First-principles data

Crystal & Space group & System & Theory & Remark & Result \\
\hline
La2Pd4InGe3 & P-4m2 & neutral Pd-on-Ge antisite (4-fold site), 30-atom cell & r2SCAN+SOC & - & mean density of states in a window of roughly ±0.4 eV centred on EF 0.598 states/eV per atom \\
RhCo3Al4 & P4/mmm & Ru substitutional on Rh, substitution level 1/4 & PBEsol & - & mean density of states in a window of roughly ±0.4 eV centred on EF 0.418 states/eV per atom \\
In3AlO6 & P-6m2 & (11-20) facet, slab thickness = 5.1 Å & HSE06 & - & computed VBM–CBM gap 2.51 eV \\
L12 Ni3Si & - & Cd substitutional on Ni, substitution level 1/24 & r2SCAN+rVV10 & - & mean density of states in a window of roughly ±0.4 eV centred on EF 0.484 states/eV per atom \\
Pt3AgCu8 & C2/m & (001) facet, slab thickness = 6.4 Å & r2SCAN+rVV10 & doubtful: the cells may differ in a second way, such as a distortion that only some of them made, so their differences needn't come from the stated change & E_vac − EF 5.12 eV \\
Sr4SiGeO8 & F222 & - & r2SCAN+D3(BJ) & - & computed VBM–CBM gap 4.28 eV \\
Cs5AgO2Te & P4/mmm & - & HSE06 & - & computed VBM–CBM gap 2.21 eV \\
InAl3As3Sb & R3m & (11-20) surface, 6.3 Å film & HSE06 & - & computed lowest direct bandgap 0.886 eV \\
NbRuCu & I4mm & (110) facet, slab thickness = 11.4 Å & LDA & - & E_vac − EF 4.66 eV \\
Mo4S5Se2Te & P3m1 & P substitutional on S (site 3 of 5), substitution level 1/15 & r2SCAN+D3(BJ) & - & unit-cell parameter a 3.253 Å; lattice constant c 25.08 Å; relative variation of the volume per atom -0.839 % \\
La4AsTe3 & I4/mmm & - & HSE06 & - & formation energy -1.83 eV/atom \\
Ba4SbBr5 & C2/m & (110) surface, 19.0 Å film & r2SCAN & - & E_vac − E_CBM 2.25 eV \\
ZrIr2Si & Cmcm & - & PET-MAD-S 1.6 (machine-learned potential) & without LO-TO splitting & highest optical phonon frequency at Γ 408 1/cm \\
Ca3PdGe3 & Cmcm & neutral C interstitial, 28-atom cell & PBEsol & - & mean density of states in a window of roughly ±0.4 eV centred on EF 0.368 states/eV per atom \\
PtAu4 & I4/m & (101) facet, slab thickness = 3.4 Å & PBEsol & - & computed VBM–CBM gap 0.00 eV \\
Rb2VCl4Br2 & I4/mmm & Cs substituting for Rb, 1 in 8 & PBEsol & - & ΔE_sub -0.17 eV \\